Relaxed structures from a DFT study of the reaction SiH3Cl(g) → SiH3* + Cl* (dissociative adsorption; the two halves go to facing atoms of two dimer rows) at whichever two nearby dimer atoms give the lowest path (bare Si and bare Si) on clean Si(001)-2×1

They can include metastable forms and reference structures, such as a clean host or a free molecule. Learned potentials proposed many of the starting structures, and made any amorphous part.

A slab (ClH35Si113), relaxed in r2SCAN+rVV10 with the first 64 atoms held:
149
Lattice="15.3748 0 0 0 15.3748 0 0 0 25" pbc="T T F"
H 1.922 0.789 6
H 5.766 0.789 6
H 9.609 0.789 6
H 13.453 0.789 6
H 1.922 3.055 6
H 5.766 3.055 6
H 9.609 3.055 6
H 13.453 3.055 6
H 1.922 4.633 6
H 5.766 4.633 6
H 9.609 4.633 6
H 13.453 4.633 6
H 1.922 6.899 6
H 5.766 6.899 6
H 9.609 6.899 6
H 13.453 6.899 6
H 1.922 8.476 6
H 5.766 8.476 6
H 9.609 8.476 6
H 13.453 8.476 6
H 1.922 10.742 6
H 5.766 10.742 6
H 9.609 10.742 6
H 13.453 10.742 6
H 1.922 12.32 6
H 5.766 12.32 6
H 9.609 12.32 6
H 13.453 12.32 6
H 1.922 14.586 6
H 5.766 14.586 6
H 9.609 14.586 6
H 13.453 14.586 6
Si 1.922 1.922 6.968
Si 5.766 1.922 6.968
Si 9.609 1.922 6.968
Si 13.453 1.922 6.968
Si 1.922 5.766 6.968
Si 5.766 5.766 6.968
Si 9.609 5.766 6.968
Si 13.453 5.766 6.968
Si 1.922 9.609 6.968
Si 5.766 9.609 6.968
Si 9.609 9.609 6.968
Si 13.453 9.609 6.968
Si 1.922 13.453 6.968
Si 5.766 13.453 6.968
Si 9.609 13.453 6.968
Si 13.453 13.453 6.968
Si 0 1.922 8.327
Si 3.844 1.922 8.327
Si 7.687 1.922 8.327
Si 11.531 1.922 8.327
Si 0 5.766 8.327
Si 3.844 5.766 8.327
Si 7.687 5.766 8.327
Si 11.531 5.766 8.327
Si 0 9.609 8.327
Si 3.844 9.609 8.327
Si 7.687 9.609 8.327
Si 11.531 9.609 8.327
Si 0 13.453 8.327
Si 3.844 13.453 8.327
Si 7.687 13.453 8.327
Si 11.531 13.453 8.327
Si 3.89 0 9.675
Si 7.648 -0.001 9.676
Si 11.566 0 9.695
Si 15.338 0 9.695
Si 3.879 3.844 9.695
Si 7.651 3.844 9.693
Si 11.573 3.844 9.676
Si 15.331 3.845 9.677
Si 3.888 7.687 9.671
Si 7.649 7.687 9.673
Si 11.568 7.686 9.692
Si 15.334 7.686 9.691
Si 3.879 11.532 9.692
Si 7.653 11.532 9.691
Si 11.575 11.531 9.674
Si 15.327 11.532 9.674
Si 1.941 -0.001 10.941
Si 1.905 3.846 10.946
Si 9.624 3.844 10.944
Si 1.936 7.683 10.931
Si 9.597 7.689 10.943
Si 1.902 11.534 10.937
Si 9.628 11.533 10.94
Si 9.595 15.371 10.948
Si 5.769 -0.001 11.126
Si 13.452 3.844 11.13
Si 5.768 7.686 11.118
Si 13.451 11.531 11.128
Si 5.766 3.843 11.157
Si 13.452 7.689 11.16
Si 5.765 11.535 11.151
Si 13.452 15.373 11.16
Si 1.923 1.921 12.269
Si 9.608 1.923 12.27
Si 1.926 5.772 12.273
Si 9.608 5.768 12.269
Si 1.911 9.605 12.251
Si 9.616 9.61 12.263
Si 9.607 13.449 12.273
Si 1.921 13.452 12.272
Si 5.768 1.908 12.55
Si 5.768 5.78 12.546
Si 5.77 9.596 12.533
Si 5.771 13.465 12.55
Si 13.448 1.935 12.553
Si 13.451 5.755 12.554
Si 13.443 9.622 12.554
Si 13.443 13.437 12.555
Si 3.741 1.813 13.802
Si 7.792 1.802 13.807
Si 0.105 2.031 13.801
Si 11.42 2.03 13.806
Si 0.108 5.657 13.809
Si 11.421 5.659 13.807
Si 3.745 5.888 13.806
Si 7.791 5.877 13.802
Si 3.731 9.502 13.765
Si 7.808 9.505 13.771
Si 0.104 9.718 13.797
Si 11.417 9.738 13.813
Si 0.102 13.338 13.805
Si 11.417 13.323 13.813
Si 7.804 13.544 13.793
Si 3.745 13.573 13.803
Si 8.662 3.84 14.536
Si 2.871 3.85 14.534
Si 0.985 7.69 14.543
Si 10.548 7.699 14.529
Si 2.865 11.537 14.517
Si 0.979 15.371 14.536
Si 10.548 15.362 14.528
Si 8.592 11.52 14.687
Si 8.321 7.698 15.246
Si 8.327 15.358 15.249
Si 3.204 0.004 15.264
Si 0.649 3.842 15.257
Si 10.883 3.844 15.258
Si 3.221 7.711 15.261
Si 0.648 11.526 15.257
Si 10.901 11.531 15.312
H 5.823 9.616 15.731
Si 5.811 10.277 17.044
Cl 7.537 11.499 17.062
H 4.662 11.195 17.196
H 5.964 9.357 18.184

A slab (ClH35Si113), relaxed in r2SCAN+rVV10 with the first 64 atoms held:
149
Lattice="15.3748 0 0 0 15.3748 0 0 0 25" pbc="T T F"
H 1.922 0.789 6
H 5.766 0.789 6
H 9.609 0.789 6
H 13.453 0.789 6
H 1.922 3.055 6
H 5.766 3.055 6
H 9.609 3.055 6
H 13.453 3.055 6
H 1.922 4.633 6
H 5.766 4.633 6
H 9.609 4.633 6
H 13.453 4.633 6
H 1.922 6.899 6
H 5.766 6.899 6
H 9.609 6.899 6
H 13.453 6.899 6
H 1.922 8.476 6
H 5.766 8.476 6
H 9.609 8.476 6
H 13.453 8.476 6
H 1.922 10.742 6
H 5.766 10.742 6
H 9.609 10.742 6
H 13.453 10.742 6
H 1.922 12.32 6
H 5.766 12.32 6
H 9.609 12.32 6
H 13.453 12.32 6
H 1.922 14.586 6
H 5.766 14.586 6
H 9.609 14.586 6
H 13.453 14.586 6
Si 1.922 1.922 6.968
Si 5.766 1.922 6.968
Si 9.609 1.922 6.968
Si 13.453 1.922 6.968
Si 1.922 5.766 6.968
Si 5.766 5.766 6.968
Si 9.609 5.766 6.968
Si 13.453 5.766 6.968
Si 1.922 9.609 6.968
Si 5.766 9.609 6.968
Si 9.609 9.609 6.968
Si 13.453 9.609 6.968
Si 1.922 13.453 6.968
Si 5.766 13.453 6.968
Si 9.609 13.453 6.968
Si 13.453 13.453 6.968
Si 0 1.922 8.327
Si 3.844 1.922 8.327
Si 7.687 1.922 8.327
Si 11.531 1.922 8.327
Si 0 5.766 8.327
Si 3.844 5.766 8.327
Si 7.687 5.766 8.327
Si 11.531 5.766 8.327
Si 0 9.609 8.327
Si 3.844 9.609 8.327
Si 7.687 9.609 8.327
Si 11.531 9.609 8.327
Si 0 13.453 8.327
Si 3.844 13.453 8.327
Si 7.687 13.453 8.327
Si 11.531 13.453 8.327
Si 3.884 0 9.675
Si 7.643 0 9.674
Si 11.566 0 9.694
Si 15.335 0.002 9.692
Si 3.881 3.843 9.693
Si 7.652 3.843 9.693
Si 11.576 3.843 9.674
Si 15.333 3.843 9.675
Si 3.886 7.688 9.677
Si 7.643 7.688 9.675
Si 11.57 7.687 9.693
Si 15.34 7.688 9.695
Si 3.88 11.531 9.693
Si 7.653 11.531 9.693
Si 11.576 11.531 9.674
Si 15.33 11.53 9.672
Si 1.932 0.004 10.94
Si 1.907 3.844 10.942
Si 9.627 3.843 10.941
Si 1.938 7.692 10.949
Si 9.594 7.685 10.938
Si 1.903 11.529 10.937
Si 9.628 11.53 10.94
Si 9.591 15.372 10.941
Si 5.765 0 11.124
Si 13.454 3.843 11.126
Si 5.765 7.689 11.128
Si 13.453 11.531 11.125
Si 13.452 -0.001 11.158
Si 5.766 3.843 11.158
Si 13.455 7.689 11.159
Si 5.767 11.529 11.155
Si 1.923 1.923 12.272
Si 9.61 1.92 12.267
Si 1.923 5.765 12.268
Si 9.611 5.765 12.268
Si 1.924 9.614 12.274
Si 9.613 9.606 12.264
Si 1.911 13.456 12.254
Si 9.608 13.451 12.271
Si 5.768 5.779 12.549
Si 13.456 5.751 12.549
Si 13.457 13.438 12.55
Si 5.767 13.464 12.544
Si 5.766 1.907 12.55
Si 13.454 1.935 12.551
Si 5.767 9.598 12.553
Si 13.46 9.626 12.551
Si 3.741 1.804 13.807
Si 7.794 1.807 13.802
Si 0.107 2.033 13.805
Si 11.425 2.034 13.802
Si 0.109 5.654 13.802
Si 11.429 5.651 13.8
Si 3.74 5.874 13.801
Si 7.795 5.878 13.802
Si 3.733 9.508 13.796
Si 7.799 9.496 13.796
Si 0.11 9.739 13.81
Si 11.429 9.723 13.8
Si 0.109 13.329 13.803
Si 11.427 13.338 13.803
Si 3.721 13.562 13.758
Si 7.79 13.563 13.805
Si 2.867 3.84 14.537
Si 8.668 3.843 14.533
Si 0.976 7.697 14.523
Si 10.559 7.688 14.53
Si 8.667 11.53 14.535
Si 0.978 15.366 14.523
Si 10.553 15.373 14.534
Si 2.909 11.542 14.638
Si 3.197 7.689 15.243
Si 3.202 15.354 15.242
Si 8.328 -0.001 15.263
Si 0.645 3.844 15.26
Si 10.89 3.843 15.261
Si 8.336 7.688 15.258
Si 0.618 11.537 15.307
Si 10.891 11.53 15.263
H 3.755 11.835 16.246
Cl 5.97 10.243 17.097
Si 4.13 11.018 17.49
H 3.13 9.956 17.681
H 4.193 12.001 18.588
